First-principles data

- tetragonal Ag1 Al1 Se4 Zn2 in I-42m: vdW-DF-cx hole effective mass m_h* harmonically averaged over directions 0.311 m0
- orthorhombic Co3 Ir5 in Cmmm, neutral Co vacancy (next to 2 Co and 10 Ir), 32-site supercell: r²SCAN mean radial displacement of the defect's first coordination shell (positive outward) -0.019 Å, maximum change in position of a host atom 0.053 Å
- hexagonal Ir1 Mg3 Pt2 Y3 in P-62m, (10-10) face, thickness t = 6.3 Å: DFT-LDA (remark: doubtful) DOS within ~0.2 eV of E_F 0.686 states/eV per atom
- orthorhombic elemental selenium (Se) in P212121, neutral single vacancy (site 4 of 4), 32-atom supercell, referenced to the pure elements: r²SCAN (remark: doubtful: it includes the strain energy of another functional's geometry) formation enthalpy 0.06 eV